Computed values

formula & case & method & remark & apparent activation energy relative to the gas-phase reactant [eV] & change in transition-state energy from the clean surface, with both energies relative to the gas [eV] \\
\hline
the reaction CoCp(CO)2* → Co(cyclo[CCHCHCHCH])(CO)2* + H* on Si-terminated CoSi2(111) precovered with 6.1 Co per nm² & 1.49 nm² cell & rev-vdW-DF2 & this method missed its lab check on clean surfaces' barriers & -2.40 & -1.87 \\
reaction Ru(tmm)(CO)3* → Ru(CH2C(CH)CH2)(CO)3* + H* on Ru(10-15) precovered with 11.8 H per nm² & 1.69 nm² cell, tmm: trimethylenemethane & rev-vdW-DF2 & this method missed its lab check on clean surfaces' barriers & -2.41 & 1.66 \\